First-principles data

Hf(NEtMe)4 adsorbed on GaN(0001), with NH2 on three in four of the top Ga atoms and NH3 on the rest, coverage 0.95 per nm², intact / r2SCAN+rVV10 (remark: the slab has an unscreened polarization field) / shortest nonbonded H···H distance between adsorbate and surface 2.15 angstrom / largest-magnitude change in Hf-N bond length on adsorption (signed) 0.029 angstrom / largest change in carbon-carbon bond length on adsorption 0.010 angstrom
reaction of Si(CH3)(OH)3 with H2O to form Si(OH)4 and CH4 in the gas phase / PBE0-D3(BJ)//ωB97X-D3(BJ) / ΔH of reaction at 298 K -107.0 kJ/mol
hydroxylated m-HfO2(-111) (2.3 terminal OH and 2.3 μ-OH per nm²), band of the O-H stretch of hydrogen-bonded OH bonded to two Hf (the lower in wavenumber of 2 such; one mode per cell) at the reacting site after the step O-H* + Si2Cl6 → O-Si(SiCl3)Cl2* + HCl (SiCl3 = trichlorosilyl), 1.3 nm² cell / rev-vdW-DF2 (remark: not checked against measurements; the product may have lower forms) / out-of-plane IR intensity per cell 14 km/mol
pristine Si(001)(2×1), band of the symmetric Si-C stretch of C bonded to four Si (mixed with the motion of the slab's own bonds; skeletal bend at C bonded to four Si; one mode per cell) at the reacting site after the step SiH2Cl2(g) → SiHCl2* + H* (at the two atoms of one dimer (bare Si and bare C)), 2.4 nm² cell / r2SCAN+rVV10 (remark: not checked against measurements; the product may have lower forms) / out-of-plane IR intensity per cell 0.4 km/mol
short-circuited TaN(111)/Hf0.5Zr0.5O2(001)/TaN(111) capacitor with a polar Pca2_1 film and Ta-terminated electrodes, 8 cation planes thick, ordered alloy, rock-salt TaN strained to fit the film, abrupt single-domain model, polarization counted from cubic fluorite, with 1/2 O added and 1/2 H added for each outermost cation at its top interface, polarized away from the top interface / r2SCAN+rVV10 (remark: not checked against measurements; an electrode reconstructed; an electrode reconstructed in the reference capacitor; includes any change in the interface's reconstruction) / energy of OH addition to the stoichiometric interface with respect to O2 and H2 at 0 K, uncorrected -5.62 eV per OH added
GeSi3 (P-4m2), Ti on Ge's site, an ordered alloy / HSE06 / Ti off-site displacement, q = 0 0.07 angstrom / d_min(Ti–Si), q = -1 2.50 angstrom / Ti off-site displacement, q = -1 0.04 angstrom
amorphous oxide with a metal composition of In:Ga:Zn = 3:1:2, O atom (bonded to 1 In, 1 Ga and 1 Zn; 3.23 Å from the defect) at an O vacancy (charge 0; the missing O was bonded to 1 In and 2 Zn; nearest metals Zn at 1.7 Å, Zn at 1.8 Å, In at 1.8 Å, In at 3.2 Å and Ga at 3.5 Å) / HSE06 on r2SCAN geometries (remark: such values missed their lab check; a learned potential made the glass; the sign means little, as η is near 1) / C_Q (e²qQ/h) of ¹⁷O 5.65 MHz
gaseous ZrPh(OMe)3, name: trimethoxo(phenyl)zirconium / ωB97M-V without VV10//ωB97X-D3(BJ) (remark: not checked against measurements) / α_iso (static, electronic) 25.1 Å^3
near-interfacial N_i defect in a SiO2/Si3N4 stack, 1.7 Å into the amorphous SiO2 from interface 1, bonded to 3 Si at charge +1, bonded to 2 Si at charge -3 / HSE06 (remark: one site in one model; includes a wider rearrangement of the stack; the defect moves or rebonds away from this site; not converged with the cell's size; its depth differs with its charge; this method missed its lab check; includes rebonding) / unrelaxed trap level (0 → -1, initial-state geometry) above the valence band top of amorphous Si3N4 3.77 eV / E(q = -1, geometry of q = 0) − E(q = -1, relaxed geometry) 2.76 eV / mass-weighted distortion ΔQ (0/-1) 18.6 amu^½ Å
amorphous InGaZnO4 with a low mass density of 4.75 g cm⁻³, O atom (neighbours Ga at 1.86 Å (which has 4 O), Zn at 1.92 Å (3 O), In at 2.21 Å (5 O)), defect-free, quenched sample 8, 1 eV broadening, energy scale calibrated to ZnO's measured peak / r2SCAN with half a core hole (remark: such values missed their lab check; a learned potential made the glass) / position of the 5th of 5 absorption peaks at the O K edge 546.5 eV
P-on-In defect near the interface of Al2O3 on an In-terminated InP(001) substrate, 0.9 Å into the InP from interface 1, the upper cation-terminated (001) face of InP against Al2O3, at a site bonded to 2 O + 2 P / TASK (remark: one site in one model; includes a wider rearrangement of the stack; not converged with the cell's size; the same calculation in HSE06 missed its lab check) / effective U for charge state -1 0.28 eV
gaseous SiMe3(dmae), name: (2-dimethylaminoethoxy)trimethylsilane / binary-encounter-Bethe (BEB) theory on G0W0 levels//ωB97X-D3(BJ) (remark: not checked against measurements) / electron-impact ionization rate constant (Maxwellian EEDF, Te = 2 eV) 6.4e-16 m³/s / electron-impact ionization rate constant (Maxwellian EEDF, Te = 3 eV) 5.3e-15 m³/s / electron-impact ionization rate constant (Maxwellian EEDF, Te = 5 eV) 3.6e-14 m³/s / electron-impact ionization rate constant (Maxwellian EEDF, Te = 10 eV) 1.9e-13 m³/s
H2F3⁻-mediated Si–O bond scission in the SiO2 model cluster Si(OH)2F-OSi(OH)3 in water, 3 further explicit waters, etchant at 1 mol/L, associative path / ωB97M-V/SMD//B3LYP-D4 (remark: this method missed its lab check) / ΔGRC relative to isolated reactants (T = 25 °C) -3.5 kJ/mol
corundum (aluminium oxide), Cl_{O}-O_{i} pair, charge 0, spin 1/2, about C1 symmetry, nucleus: Cl with 4 Al at 2.16 to 2.31 Å, part of the defect, 3.12 Å from the atom with the most spin / HSE06 (remark: this charge is never the stable one) / eQV_zz/h for ³⁵Cl 13.3 MHz / EFG asymmetry (Vxx − Vyy)/Vzz 0.84 / N↑ − N↓ in the atom's Voronoi cell -0.003 electrons / integrated p spin density inside the atomic PAW sphere -0.001 electrons / integrated d spin density inside the atomic PAW sphere -0.001 electrons
N vacancy plus H close to the interface between Si3N4 and a polar face of GaN, 3.9 Å into the GaN from interface 1, the Ga face, (0001), of GaN against Si3N4 / r²SCAN (remark: one site in one model; a metastable level in HSE06; the passivant doesn't stay bonded at the defect; the same calculation in HSE06 missed its lab check) / (+2/+1) charge transition level above the VBM of GaN 1.71 eV
V_O with H and F added, near the amorphous Al2O3/amorphous SiO2 interface, 1.2 Å into the amorphous Al2O3 from interface 1 / HSE06 (remark: one site in one model; a nearby site is lower; a lower state of another sort isn't counted; includes a wider rearrangement of the stack; a lower structure may be missing; not checked against measurements) / reaction energy for passivation with H2 and F2 molecules as sources and sinks of atoms (negative if exothermic), EF at mid-gap of amorphous Al2O3 -5.35 eV / passivation reaction energy (negative if exothermic) from HF, Fermi level at mid-gap of amorphous Al2O3 -2.45 eV